First-principles data

ThCr2Si2-type BaRh2As2 in #139, platinum on the rhodium site, 25% Pt | rSCAN | density of states N(E) averaged over approximately EF ± 0.4 eV 0.738 states/eV per atom
cubic Mg4SnPbO8 in #216 | LDA | bulk modulus 152 GPa
Sc2GaAl2N5 in Imm2 | LDA (remark: doubtful: it includes the strain energy of another functional's geometry) | formation energy per atom -1.76 eV per atom
In2Ga2AlAs5 in Imm2 | PBEsol | V/N 24.8 Å3/atom
trigonal GaB5P3As3 in #156, zinc on the boron site (site 3 of 5), 1 in 15 | r2SCAN | lattice parameter a 3.387 Å | c-axis length 17.24 Å | average bond length at the dopant site (4 nearest neighbors) 2.263 Å | volumetric strain based on volume per atom 2.745 %
trigonal InGa2Al3N6 in #156, germanium on the gallium site (site 1 of 2), 1 in 6 | LDA (remark: doubtful) | cell spin magnetic moment 0.000 μB | maximum local spin moment 0.000 μB
hexagonal VMoN2(11-20) in #194, 5.6 Å film | LDA | work function φ 4.26 eV
hexagonal SnGe(0001) in #187, 21.6 Å film, hydrogen-capped | LDA | calculated band gap 0.00 eV
antifluorite magnesium stannide(111) in #225, 7.8 Å film | optB88-vdW | ionization energy 3.21 eV
iron pyrite (FeS2), (001)-oriented surface, 5.3 Å film | LDA (remark: doubtful) | average nearest-neighbor distance ⟨dNN⟩ 2.142 Å | distance between the top and bottom atomic planes of the slab 3.803 Å | smallest interatomic separation 2.137 Å
monoclinic Al8P3As5 in #8 | HSEsol | calculated largest energy gap near the Fermi level 2.037 eV | calculated HOMO-LUMO energy gap ΔEHL 2.037 eV
zinc-blende magnesium selenide in #216, iodine on the selenium site, 6.25% I | r2SCAN | calculated largest energy gap near the Fermi level 3.164 eV | calculated HOMO-LUMO energy gap ΔEHL 0.000 eV; vs lab value: undoped MgSe (zinc blende, F-43m): band gap = 4.05 eV (300 K)
YLuGe2O7 in C2 | SevenNet-l3i5 (machine-learned potential) | G_VRH 46.88 GPa | Young's modulus (Voigt–Reuss–Hill average) 125.1 GPa | νH 0.334 | longitudinal sound velocity vl (polycrystalline) 5.804 km s⁻¹ | transverse acoustic velocity vT in polycrystalline form 2.899 km s⁻¹ | Debye temperature from elastic wave velocities 400.8 K
Fe3Ge in Pm-3m, (111) surface, 8.3 Å film | PBE | density of states N(E) averaged over approximately EF ± 0.2 eV 0.664 states/eV per atom | spin polarisation of the electronic states near the Fermi level -47.80 % | maximum local spin moment 2.300 μB
In2AsSb in P3m1, (11-20) surface, 4.5 Å film | PBE | ionization energy 5.11 eV
TiNb in Cmmm | PBE | V/N 17.5 Å3/atom
HfSnS4 in P-3m1, neutral Sn-on-Hf antisite, 24-atom cell, from the pure elements | SevenNet-l3i5+D3(BJ) (machine-learned potential) | E_f 3.69 eV
orthorhombic TiPtSi2(100) in #31, 8.1 Å film | PBE | work function φ 4.40 eV
IrCuAl2 in Cmme, neutral Al vacancy (12-fold site), 32-atom cell | PBE | density of states N(E) averaged over approximately EF ± 0.4 eV 0.219 states/eV per atom
monoclinic SnGeCSi9 in #8, cobalt on the silicon site (site 6 of 9), 11.1% Co | PBEsol | density of states N(E) averaged over approximately EF ± 0.4 eV 0.333 states/eV per atom
Hf3SSe5 in P3m1, Ti substituting for Hf (site 1 of 3), 1 in 12 | PET-OMAD-S+D3(BJ) (machine-learned potential) | substitution energy E_sub 0.86 eV
TiSiC2 in P63mc | PBE | bulk modulus 178 GPa
AlB2-type hafnium diboride in #191, gallium on the boron site, 1 in 16 | r2SCAN | density of states N(E) averaged over approximately EF ± 0.4 eV 0.100 states/eV per atom
tetragonal KLaHf2O6(100) in #121, 5.7 Å film | r2SCAN | surface energy σ 1.14 J/m²